Simulation summary

crystal  space group  case  method  remark  result
Ga3La2Pt4Si  P-4m2  neutral antisite Si on the Ga sublattice (SiGa) (4-fold site), simulation box of 30 atoms  DFT (PBEsol)  -  electronic DOS in a window of about ±0.4 eV centered on the Fermi energy 0.548 states/eV per atom
Ba2In3MgPd4  P-4m2  neutral antisite Mg on the Pd sublattice (MgPd) (site 1 of 3), simulation box of 30 atoms  r2SCAN+D3(BJ)  -  electronic DOS in a window of about ±0.4 eV centered on the Fermi energy 0.542 states/eV per atom
Ni12CrGe5  P-62m  far pair  DFT (PBEsol)  -  electronic DOS in a window of about ±0.4 eV centered on the Fermi energy 0.739 states/eV per atom; near-E_F spin polarization 20.65 %; net spin magnetization integrated over the cell 5.576 μB; maximum atom-resolved spin moment 2.294 μB; pair interaction energy (negative = attractive) 0.121 eV
AuNiRhZn3Zr3  P3  -  HISS  -  electronic DOS in a window of about ±0.4 eV centered on the Fermi energy 0.510 states/eV per atom
CoFe  P-6m2  neutral vacant Fe site (VFe), simulation box of 36 atoms  DFT (PBEsol)  doubtful: it relaxed to a cell whose proportions differ from the given one's by over 8%  electronic DOS in a window of about ±0.4 eV centered on the Fermi energy 1.558 states/eV per atom; near-E_F spin polarization 15.57 %; net spin magnetization integrated over the cell 16.2 μB; maximum atom-resolved spin moment 1.595 μB
Hf3Si2  P4/mbm  Au-for-Si substitution (AuSi), 1 of 12 replaced  vdW-DF-cx  -  electronic DOS in a window of about ±0.4 eV centered on the Fermi energy 0.702 states/eV per atom
AuPd2  I4/mmm  Ga-for-Au substitution (GaAu), 1 of 9 replaced  HSE06 hybrid DFT  -  electronic DOS in a window of about ±0.4 eV centered on the Fermi energy 0.687 states/eV per atom
Zr6NbAu  C2/m  -  DFT (PBEsol)  -  electronic DOS in a window of about ±0.4 eV centered on the Fermi energy 1.286 states/eV per atom
Pt2Sn3  R-3c  -  DFT (PBEsol)  -  electronic DOS in a window of about ±0.4 eV centered on the Fermi energy 0.420 states/eV per atom
CoFe6  R-3m  neutral vacant Fe site (VFe) (next to 3 Co and 5 Fe), simulation box of 28 atoms  r2SCAN meta-GGA  -  electronic DOS in a window of about ±0.4 eV centered on the Fermi energy 0.621 states/eV per atom; near-E_F spin polarization -49.96 %; net spin magnetization integrated over the cell 66.64 μB; maximum atom-resolved spin moment 2.734 μB
S3Se3Sn2Ta  P3m1  -  r2SCAN+rVV10  -  electronic DOS in a window of about ±0.4 eV centered on the Fermi energy 0.240 states/eV per atom
GeRhSc2Si  C2/m  neutral vacant Ge site (VGe), simulation box of 30 atoms  HSEsol  -  electronic DOS in a window of about ±0.4 eV centered on the Fermi energy 0.462 states/eV per atom
Hf3Ge2  P4/mbm  Bi substituting for Hf (4-fold site), 1 in 18  DFT (PBEsol)  -  electronic DOS in a window of about ±0.4 eV centered on the Fermi energy 0.576 states/eV per atom
MoRh2  Pnma  Pt-for-Rh substitution (PtRh) (site 1 of 2), 1 of 16 replaced  HSE06 hybrid DFT  -  electronic DOS in a window of about ±0.4 eV centered on the Fermi energy 0.506 states/eV per atom
Ge2PdSr2  C2/m  neutral vacant Ge site (VGe) (3-fold site), simulation box of 30 atoms  r2SCAN meta-GGA  -  electronic DOS in a window of about ±0.4 eV centered on the Fermi energy 0.513 states/eV per atom
Al5Co4Nb  P4/mmm  neutral antisite Co on the Al sublattice (CoAl) (site 1 of 3), simulation box of 40 atoms  r2SCAN meta-GGA  -  electronic DOS in a window of about ±0.4 eV centered on the Fermi energy 0.419 states/eV per atom; near-E_F spin polarization 27.66 %; net spin magnetization integrated over the cell 9.392 μB; maximum atom-resolved spin moment 2.214 μB
dipalladium silicide (Pd2Si)  P-62m  -  HSE06 hybrid DFT  -  electronic DOS in a window of about ±0.4 eV centered on the Fermi energy 0.168 states/eV per atom
Sc4GeCBi  P21/m  -  HSE06 hybrid DFT  -  electronic DOS in a window of about ±0.4 eV centered on the Fermi energy 0.509 states/eV per atom
Ag5Ca2Zn2  P4/mmm  neutral vacant Ag site (VAg) (next to 2 Zn), simulation box of 36 atoms  HSE06 hybrid DFT  -  electronic DOS in a window of about ±0.4 eV centered on the Fermi energy 0.336 states/eV per atom
Cu2GeSb2SiZr2  P-4m2  neutral antisite Cu on the Zr sublattice (CuZr), simulation box of 32 atoms  r2SCAN meta-GGA  -  electronic DOS in a window of about ±0.4 eV centered on the Fermi energy 0.296 states/eV per atom
CoCu7  P4/mmm  Zn substituting for Co, 1 in 4  r2SCAN meta-GGA  -  electronic DOS in a window of about ±0.4 eV centered on the Fermi energy 0.333 states/eV per atom; near-E_F spin polarization -14.17 %; net spin magnetization integrated over the cell 5.122 μB; maximum atom-resolved spin moment 1.820 μB
Si8Ti3W  C222  neutral vacant Si site (VSi) (next to 5 Si, 3 Ti and 2 W), simulation box of 24 atoms  DFT-LDA  -  electronic DOS in a window of about ±0.4 eV centered on the Fermi energy 0.424 states/eV per atom
PdRuZr4  P4/mmm  neutral vacant Ru site (VRu), simulation box of 24 atoms  MS2  -  electronic DOS in a window of about ±0.4 eV centered on the Fermi energy 0.788 states/eV per atom
HfS6VZr  R3  -  rVV10  -  electronic DOS in a window of about ±0.4 eV centered on the Fermi energy 0.438 states/eV per atom; near-E_F spin polarization 85.08 %; maximum atom-resolved spin moment 1.053 μB
CaIn2SnTe4  P2/m  Cd-for-In substitution (CdIn) (site 2 of 2), 1 of 8 replaced  r2SCAN meta-GGA  -  electronic DOS in a window of about ±0.4 eV centered on the Fermi energy 0.374 states/eV per atom
N3Sc2Y  P-3m1  Hf-for-Sc substitution (HfSc), 1 of 8 replaced  BLYP  -  electronic DOS in a window of about ±0.4 eV centered on the Fermi energy 0.095 states/eV per atom
MoN4Sc3  P2/c  B-for-N substitution (BN) (next to 1 Mo and 5 Sc), 1 of 16 replaced  DFT (PBEsol)  -  electronic DOS in a window of about ±0.4 eV centered on the Fermi energy 0.226 states/eV per atom
AlNi12Si3  P4/mmm  -  DFT (PBEsol)  -  electronic DOS in a window of about ±0.4 eV centered on the Fermi energy 0.791 states/eV per atom; G_H 113.1 GPa; VRH Young's modulus 291.6 GPa; elastic constant C11 332.9 GPa; elastic constant C12 180.1 GPa; elastic constant C13 179.3 GPa
NiPd2Se4  Imma  neutral vacant Ni site (VNi), simulation box of 28 atoms  optPBE-vdW  -  electronic DOS in a window of about ±0.4 eV centered on the Fermi energy 0.589 states/eV per atom
Ti2Ir6B  Fm-3m  neutral Ir vacancy, 36-atom cell  DFT-LDA  -  electronic DOS in a window of about ±0.4 eV centered on the Fermi energy 0.393 states/eV per atom
Ir2Ta  Pnma  Nb-for-Ta substitution (NbTa), 1 of 8 replaced  OFR2  -  electronic DOS in a window of about ±0.4 eV centered on the Fermi energy 0.561 states/eV per atom
O3-lithium titanium disulfide  -  neutral antisite Li on the Ti sublattice (LiTi), simulation box of 52 atoms  HSE06 hybrid DFT  -  electronic DOS in a window of about ±0.4 eV centered on the Fermi energy 0.333 states/eV per atom